Calculated properties

When the formation of the loosely bound complex SnF3(AsH3)⁻ and a free F atom by DEA to SnF4(AsH3) in the gas phase is calculated with CCSD(T)//ωB97X-D3(BJ) (remark: not checked against measurements), the thermochemical reaction threshold ΔE(0 K) is 0.64 eV.
When a defect pair of C on the Si site and Ti on the Si site in beta-trisilicon tetranitride (total spin moment of 1 μB in the +1 charge state and 0 μB in the 0 charge state, with a metastable structure in the 0 charge state) is calculated with DD-r2SCAN (remark: such values missed their lab check), the PL band width W(0 K) for electron capture by the +1 state is 0.66 eV and the full width at half maximum of the emission band at 0 K for hole capture at charge 0 is 0.63 eV.
When a defect pair of Ga on the Si site and Mg on the Si site in 4H-carborundum (#186) (4H polytype, charge -1, Cs symmetry, local vibrational mode: the 3rd highest of 3, mostly of atoms other than the defect's Mg, in a phonon gap) is calculated with r2SCAN (remark: its lab check passed, but had no case like this; the ground state's spin is unsure), the mode frequency (harmonic) is 650 cm^-1 and the vibrational frequency in the harmonic approximation with magnesium-26 rather than magnesium-24 in the defect center is 649 cm^-1.
We ran DD-PBE0 on HSE06 geometries on C on O's site next to Nb on Zr's site in monoclinic ZrO2 (P21/c) (charge 0, spin 1/2, on the O site with 4 Zr at a mean 2.21 Å, about C1 symmetry, nucleus: Zr with 6 O at 2.04 to 2.32 Å and 1 C at 2.27 Å, 2.27 Å from the atom with the most spin) (remark: hardly checked against measurements for such a metal; this charge is never the stable one; the isotropic part is numerically unsure by about 3 MHz; the isotropic part lacks core polarization) and found that its a_iso(⁹¹Zr) is -23.5 MHz.